First-principles data

r2SCAN+rVV10 predicts that LuAgCdTe3 in R3m has a volume of 32 Å³ per atom. DFT-HSE06 predicts that Li3PrAs2 in P-3m1 (remark: 4f levels left out) has a theoretical VBM–CBM gap of 0.5 eV. DFT-HSE06 gives Cs3AgTe2 in R-3c a theoretical smallest direct gap of 2.71 eV. r2SCAN+U gives V2O3(OH) in Pm a max. atomic moment of 1.45 Bohr magnetons, a saturation magnetic polarisation Js of 0.55 T and an E(lowest non-FM order) − E(FM) of 17 meV per magnetic atom. r2SCAN+U predicts that CaMnO2 in Pmmn has an energy relative to competing phases of 19 meV per atom. DFT-r2SCAN predicts that Cu2S (dicopper sulfide) in C2/c has a theoretical VBM–CBM gap of 0.0 eV. As measured, Cu2S (chalcocite, orthorhombic) has a band gap of 1.2 eV (direct). r2SCAN+rVV10 predicts that CuGa2Se3Br in Cm has a net magnetization of 0.0 μB per atom. DFT-PBE gives CeBC3 in Pbam a net magnetization of 0.1 μB per atom. DFT-r2SCAN gives La2IrSi in I41md a density of 8.19 g/cc, an E_coh per atom of 5.75 eV/atom and a total DOS at the Fermi energy of 0.94 per eV per atom. r2SCAN+D4 predicts that SbOF3 in P-1 has a density of 4.65 g/cc and an energy relative to competing phases of 30 meV per atom. DFT-r2SCAN predicts that NaRhSnO4 in Imma has a formation energy from the elements of -1.6 eV/atom. DFT-PBE predicts that Co2P in Fm-3m has a net magnetization of 0.0 μB per atom.